DFT results

compound; symmetry; system; theory; remark; result
substrate-free HfO2 film 8 cation layers thick, cut parallel to the (011) plane of the monoclinic P21/c crystal; -; 2×1 cell, bare; one-shot HSE06 on r2SCAN+rVV10 orbitals and geometries; "not checked against measurements; the k-mesh can miss a band edge"; "two-surface average ionization energy (IE) 7.10 eV; E_vac − E_CBM averaged over both faces 1.60 eV; theoretical electronic band gap (counting any surface states) 5.50 eV"
diamond cubic Si; Fd-3m; vacancy of Si next to interstitial Li, net spin 2 μB at charge +1 and 3 μB at charge 0; DFT-r2SCAN; "the spin is unsure; such values missed their lab check"; "effective phonon energy ħΩ in charge state +1, along the +1/0 configuration coordinate 14 meV; relaxation energy in charge state 0, from the equilibrium geometry of charge state +1 0.14 eV; electron–phonon coupling strength (Huang–Rhys factor) in charge state 0, from the geometry of charge state +1 8.6; effective phonon energy ħΩ in charge state 0, along the +1/0 configuration coordinate 17 meV; spectral width of the emission at T = 0 K (e⁻ capture, initial q = +1) 0.09 eV"
aqueous cleavage of the Sn-O bond of Sn(OH)3-OGa(OH)2(H2O) (a cluster model of an oxide of In, Ga, Zn or Sn, such as IGZO or ITO) by water; -; 3 further explicit waters, in pure water, hydrolysis; ωB97M-V/C-PCM//B3LYP-D4; "this method missed its lab check; the change with temperature is unreliable; the metal has fewer neighbors than in many solids, so may react far more easily than its film; the metal may hold too few waters; ωB97M-V's barriers on metals are below measured ones; forms with a further bridge, which can be much lower, were left out"; "log10 of the per-bond transition state theory rate in s⁻¹ at 80 °C in pure H2O 6.3; log10 of the per-bond transition state theory rate in s⁻¹ at 160 °C in pure H2O 7.4"
underdense amorphous InGaZnO4 of density 5.53 g/cm³; -; Ga atom (bonded to 4 O at 1.81 to 1.88 Å) (the higher in coupling of 2 such), defect-free, quenched sample 8; LAK on r2SCAN geometries; "such values missed their lab check; a learned potential made the glass"; ⁷¹Ga quadrupolar coupling constant C_Q 18.9 MHz